First-principles data

Within transition-state theory on optB88-vdW//r2SCAN+rVV10, the reaction C5HF6O2* + H2 → Hhfac + H* at a full inhibitor layer of hexafluoroacetylacetone (enol) (bound by Hhfac → C5HO2F6* + ½ H2; 2.0 per nm²) on W(110) (clean surface) (cell footprint 1.48 nm², gas pressure set to 10 Pa) (remark: r2SCAN+rVV10 missed its lab check on layers' densities and losses) is found to have a log10 of the backward rate constant (s⁻¹) at 250 °C of 9.6, an Arrhenius desorption energy E_des of the gaseous product, T = 250 °C of 2.92 eV, a base-10 logarithm of the product desorption rate constant in s⁻¹ at 250 °C of -8.3 and a log10 of the reactive uptake coefficient at 250 °C of -28.8.